When Sr2NiPdIn2 (Pmn21) is calculated with SOGGA (remark: doubtful: it includes the strain energy of another functional's geometry), the formation energy is -0.40 eV per atom.